formula; space group; functional; surface energy [J/m²]
(120) NaEr4Ge4 surface; Pnma, orthorhombic; DFT-r2SCAN; 1.15